With DFT-HSE06, we obtain for monoclinic ScTa(PO<sub>4</sub>)<sub>2</sub>(SO<sub>4</sub>) (space group No. 9) a calculated smallest valence-to-conduction band separation at the same k-point of 4.93 eV and a calculated band-gap energy (incl. SOC) of 4.88 eV.

With r²SCAN, of the electrons alone, at long wavelengths, we obtain for tetragonal Na<sub>4</sub>SnSe<sub>4</sub> (space group No. 114) an optical birefringence of 0.019 and a RI of 2.109.

Calculations on orthorhombic CrVO4 (space group Cmcm) (temperature: 300, grain: 50, mass of: O, mass: 78.0) with Boltzmann equation in the hybrid HSE06, with O's mass set to 78 yield an average phonon linewidth-to-frequency ratio at 300 K from the HSE06 Boltzmann transport equation with the mass of one element altered of 0.72 %, a wave-like tunneling fraction of κ<sub>L</sub> at 300 K from the HSE06 Boltzmann transport equation with one element's atomic mass altered of 1.04 %, a HSE06-BTE ratio of four-phonon to total scattering for heat-conducting modes at T = 300 K, with the mass of one atomic species altered of 4.7 % and a phonon mean free path at 50% cumulative lattice thermal conductivity at 300 K (BTE, HSE06, one element's mass changed) of 69.9 nm.

With r²SCAN, for the best-conducting or the mean polarisation, we obtain for orthorhombic Sc<sub>3</sub>SeS<sub>2</sub> (space group No. 71) an energy of the lowest-lying plasmon mode for the most conducting or the mean polarization of 2.71 eV.

Calculations on monoclinic TiSe<sub>3</sub> (space group No. 11) with vdW-DF3-opt2 yield a ΔE<sub>f</sub> of -0.86 eV/atom.

Calculations on MgGeP2 (space group I-42d) with DFT-r2SCAN yield a fraction of the positive contribution to thermal expansion canceled by modes with negative Grüneisen parameters at 300 K (r2SCAN) of 23 %, a r2SCAN full-QHA average linear CTE at 300 K of 4.8 10⁻⁶/K, a largest principal value of the r²SCAN thermal expansion tensor at 300 K of 6.9 10⁻⁶/K, a minimum eigenvalue of the thermal expansion tensor at T = 300 K calculated with r2SCAN of 0.3 10⁻⁶/K and a r2SCAN linear CTE along the least expanding axis at 300 K of 0.3 10⁻⁶/K.

When SiC (F-43m) is measured, the linear thermal expansion coefficient is 4.5 10⁻⁶/K (β). When SiC (phase not stated) is measured, the Grüneisen parameter is 0.76 (high-temperature value, thermal expansion). Calculations on beta-SiC with r²SCAN, quasi-harmonic to first order yield a direction-averaged linear expansion coefficient α<sub>L</sub>(300 K) computed with the r2SCAN functional of 2.46 10⁻⁶/K, a r²SCAN mean coefficient of linear thermal expansion (CLTE) between 300 and 1000 K of 4.3 10⁻⁶/K, a r2SCAN-calculated mean Grüneisen constant at 300 K of 0.77 and a r2SCAN thermal pressure coefficient at 300 K of 1.64 MPa/K.

With the Boltzmann equation for a metal (on r²SCAN's electron-phonon coupling, with PBEsol's spin-orbit correction), we obtain for monoclinic Ta<sub>4</sub>Mo<sub>3</sub> (space group No. 12) an electron mean free path λ at 300 K (r2SCAN, with any SOC correction) of 9.6 nm, a phonon-limited electrical resistivity at 300 K (r2SCAN, including any spin-orbit correction) of 10.24 μΩ-cm, a r2SCAN square-wire resistivity ρ (w = 8 nm, T = 300 K, any SOC correction included) of 15.4 μΩ-cm, a r2SCAN Drude scattering time τ of electrons at 300 K, including any SOC correction of 13.3 fs, a resistivity anisotropy ρ<sub>max</sub>/ρ<sub>min</sub> of 2.44 and a lowest principal resistivity ρ<sub>min</sub> at 300 K (phonon scattering only) of 7.50 μΩ-cm.

As measured, Fe0.8Ni0.2 (alloy) has a saturation moment per atom of 2.22 μB. With DFT-r2SCAN, we obtain for orthorhombic Fe<sub>4</sub>Ni (space group No. 69) a net magnetic moment μ of 2.29 μB/atom.

Calculations on CaV3O8 (space group P21/m) with r²SCAN+U, with HSE06's ε∞ yield a highest zone-centre vibrational frequency including the LO shift of 989 cm-1 and a reciprocal effective permittivity for polarons (1/ε∞ − 1/ε0) of 0.187.

Calculations on tetragonal K<sub>2</sub>HgSe<sub>2</sub> (space group No. 139) with DFT-HSE06 yield a ΔE<sub>f</sub> of -0.97 eV/atom.

Calculations on tetragonal BiGa<sub>2</sub>S<sub>4</sub> (space group No. 126) with DFT-r2SCAN yield a ΔE<sub>f</sub> of -0.71 eV/atom.

With r²SCAN+rVV10, we obtain for Li2PdO2 (space group Immm) a phonon thermal conductivity κ<sub>ph</sub> in the direction where it is highest, from the Boltzmann equation with r2SCAN at 300 K of 40.34 W m⁻¹ K⁻¹.

Calculations on monoclinic Ho<sub>2</sub>Al<sub>2</sub>Ge<sub>3</sub> (space group No. 12) with DFT-r2SCAN yield a V/N of 20.9 Å³/atom.

Calculations on the (310) surface of Zr4CuAl (space group I422) with DFT-r2SCAN yield a work function Φ of 3.85 eV.

With DFT-HSE06, we obtain for monoclinic La<sub>4</sub>Al<sub>2</sub>O<sub>9</sub> (space group No. 14) a calculated smallest valence-to-conduction band separation at the same k-point of 5.77 eV, a calculated band-gap energy (incl. SOC) of 5.74 eV, a volumetric mass density of 5.30 g/cm3 and an E<sub>hull</sub> (compound itself excluded from the hull) of -7 meV/atom.

With r²SCAN+U+rVV10, we obtain for RhBr3 (space group P63/mcm) a net magnetic moment μ of 0.00 μB/atom.

With Boltzmann equation in r²SCAN, with Li's mass set to 39.1, we obtain for monoclinic Li<sub>2</sub>SnSe<sub>3</sub> (space group No. 9) (temperature: 300, mass of: Li, mass: 39.1) a r2SCAN Boltzmann-transport lattice thermal conductivity κ<sub>lat</sub> at 300 K, averaged over x, y and z, with the mass of one element artificially changed of 1.97 W m⁻¹ K⁻¹, a maximum directional κ<sub>L</sub> at 300 K from the r2SCAN phonon Boltzmann transport equation with one element's mass modified of 2.52 W m⁻¹ K⁻¹, a r2SCAN BTE phonon thermal conductivity κ<sub>ph</sub> in the direction of poorest heat conduction at 300 K, with one element assigned a different mass of 1.67 W m⁻¹ K⁻¹, a ratio of maximum to minimum directional lattice thermal conductivity at 300 K from the Boltzmann transport equation with r2SCAN and an altered atomic mass for one element of 1.51, an isotopically pure average lattice thermal conductivity at 300 K (r2SCAN, BTE, one element's mass changed) of 2.00 W m⁻¹ K⁻¹ and an average phonon linewidth-to-frequency ratio at 300 K from the r2SCAN Boltzmann transport equation with the mass of one element modified of 2.32 %.

With DFT-r2SCAN, we obtain for LaNiSi2 (space group Cmcm) a net transport spin polarization along the majority-spin direction of 0.00 %, a lowest plasma frequency ω<sub>p</sub> along any direction of 3.29 eV, a free-carrier plasma frequency along the direction where it is highest of 4.91 eV, a ρλ figure of merit of 15.5 10⁻¹⁶ Ω m², a resistivity × electron MFP, best axis of 11.9 10⁻¹⁶ Ω m² and a resistivity–mean free path product along the least favorable axis of 24.4 10⁻¹⁶ Ω m².

With DFT-r2SCAN, we obtain for hexagonal BaAuSi (space group No. 187) a V/N of 27.2 Å³/atom.

With DFT-r2SCAN, we obtain for orthorhombic Sc<sub>5</sub>Sb<sub>4</sub>Te (space group No. 71) a shear modulus G of 43 GPa and a Young's modulus E of 107 GPa.

With r²SCAN+rVV10, we obtain for hexagonal CsTaS<sub>3</sub> (space group No. 186) a net magnetic moment μ of 0.00 μB/atom.

With DFT-r2SCAN, we obtain for chalcopyrite NaPN<sub>2</sub> (space group No. 122) a B<sub>0</sub> of 143 GPa.

With DFT-r2SCAN, we obtain for orthorhombic Si<sub>2</sub>Se (space group No. 63) a V/N of 23.6 Å³/atom.

Calculations on monoclinic LaWBO<sub>6</sub> (space group No. 4) with r²SCAN with the gap of HSE06, with independent particles yield a maximum principal long-wavelength index of refraction of 1.95 and an effective single-oscillator energy of 9.9 eV.

With phonons at Γ and the response to a field (r²SCAN), we obtain for tetragonal CuBe<sub>2</sub>GaTe<sub>4</sub> (space group No. 82) (temperature: 600, bands: hse06, carriers: holes, doping: 19) a DC dielectric constant specified in the AMSET settings of 10.3 and an effective polar-mode energy E<sub>po</sub> of 32 meV.

Calculations on tetragonal YHfGa<sub>6</sub> (space group No. 123) with rev-vdW-DF2 yield a volumetric mass density of 7.83 g/cm3, an E<sub>hull</sub> (compound itself excluded from the hull) of 12 meV/atom and a Fermi-level density of states of 0.28 per eV per atom.

Measurements on LuAgSe2 (P212121) find a density of 7.64 g/cm³ (orthorhombic, AgErSe2 type, X-ray density). Calculations on orthorhombic LuAgSe<sub>2</sub> (space group No. 19) with DFT-HSE06 yield a calculated smallest valence-to-conduction band separation at the same k-point of 2.12 eV, a volumetric mass density of 7.54 g/cm3 and an E<sub>hull</sub> (compound itself excluded from the hull) of -6 meV/atom.

With DFT-r2SCAN, we obtain for tetragonal OsAl<sub>3</sub> (space group No. 136) a volumetric mass density of 6.40 g/cm3, an E<sub>hull</sub> (compound itself excluded from the hull) of 64 meV/atom and a crystal binding energy relative to isolated atoms of 5.18 eV/atom.

Calculations on hexagonal BaCeN<sub>2</sub> (space group No. 194) with PBEsol, with HSE06's band energies yield a hole momentum relaxation time of 30 fs, a μ<sub>p</sub> ∥ c (uniaxial crystal) of 61 cm²/Vs, a μ<sub>h</sub> (best axis, full matrix elements) of 61 cm²/Vs, a magnitude of the thermoelectric power α for hole doping of 10¹⁸ cm⁻³ within that model of 480 uV/K, a m*<sub>DOS</sub>,h (HSE06 bands) of 1.33 mₑ and an ab-plane electron mobility μ<sub>e</sub> for tetragonal, trigonal or hexagonal symmetry of 90 cm²/Vs.

Experiment gives CdS (F-43m) a band gap of 2.4 eV (sphalerite), a band gap of 2.42 eV (sphalerite, 298 K) and a density of 4.83 g/cm³ (cubic, 298 K). With r²SCANh, we obtain for hawleyite (CdS) a calculated smallest valence-to-conduction band separation at the same k-point of 2.13 eV, a calculated band-gap energy (incl. SOC) of 2.11 eV, a volumetric mass density of 4.74 g/cm3 and an E<sub>hull</sub> (compound itself excluded from the hull) of -431 meV/atom.

Calculations on monoclinic SnGe<sub>2</sub>O<sub>6</sub> (space group No. 15) (spin polarization neglected) with DFT-r2SCAN yield a ΔE<sub>f</sub> of -1.76 eV/atom.